Simulation summary

crystal & system & functional & remark & trapping energy of the defect at the domain wall, positive if attractive [eV] & absolute value of the defect energy difference between the two domains [eV] \\
\hline
missing O atom at the 180° domain boundary on (110) in tetragonal PbTiO3 & a and b fixed to the SrTiO3 lattice, q = +2, defect site (0.5, 0.5, 0) in the paraelectric reference cell, 91 Å² of wall per defect & r²SCAN+rVV10 & not checked against measurements; uncorrected for its images' field, which can attract the wall & 0.275 & 0.000 \\
F in place of O at the 180° domain wall on (21-30) in wurtzite ZnO & an IDB* with a kink every 2½ cells, whose step moves those kinks, charge +1, one defect per 89 Å² of wall & r²SCAN on r²SCAN+rVV10 geometries & not checked against measurements; uncorrected for its images' field, which can attract the wall & 0.149 & 0.001 \\